DFT results

Q: What does HSE06@PBE give for oxygen-site nitrogen in quartz (silicon dioxide) [P3221] (1/18 substitution)?
A: The calculated largest gap near EF is 3.753 eV, the calculated HOMO-LUMO energy gap ΔEHL is 2.895 eV, the total spin magnetic moment of the cell is 1 μ_B and the max. atomic spin moment ms is 0.285 μ_B.
When undoped SiO2 (quartz, P3121) is measured, the band gap is 9.0 eV (approximate).

Task: estimate the WC result for MoN2Ti [P3m1] (remark: doubtful).
Answer: max. atomic spin moment ms 0.195 μ_B

Task: estimate the DFT (PBEsol) result for a neutral vacancy on the tin sublattice (site 1 of 3) in Ge5Sn3 [P3m1] (supercell size: 32 atoms).
Answer: calculated HOMO-LUMO energy gap ΔEHL 0.000 eV

Q: What does PET-OMAD-S (machine-learned potential) give for the (100) surface of WGe2 [I4/mmm] (8.3 Å film)?
A: The surface formation energy is 2.1 J/m².